DFT results

With RPBE//rev-vdW-DF2, we obtain for the surface step NH$_2$* + O* → NH* + OH* on the Al/Cu-terminated (101) surface of θ-CuAl$_2$ (remark: not checked against measurements) a reaction energy E$_{rxn}$, non-interacting separate adsorbates of 0.46 eV.
Calculations on the reaction CH3N* → CH2N* + H* on Al/Cu-terminated η2-CuAl(001) (axes b < c < a) with r2SCAN+rVV10//rev-vdW-DF2 (remark: not checked against measurements) yield a reaction energy E$_{rxn}$, non-interacting separate adsorbates of 0.25 eV.
With ωB97M-V//r2SCAN+rVV10, we obtain for the ligand transfer F* + TiCl4 → Cl* + TiFCl3, which hands Cl to a top Sc atom (originally bonded to 5 F; already with 1 Cl in place of as many F) on (100) ScF$_3$ at the fivefold site (1.62 nm² slab cell) (remark: not checked against measurements; other bonds change too) a reaction energy from the separated reactants to the separated products of -0.02 eV.
With optB88-vdW//rev-vdW-DF2, we obtain for the reaction cyclo[C(O)CCHCHCHCCHCH]* → CHCHCCHCHCHCCO* on Rh(100) (remark: not checked against measurements) a reaction energy E$_{rxn}$, non-interacting separate adsorbates of -1.12 eV.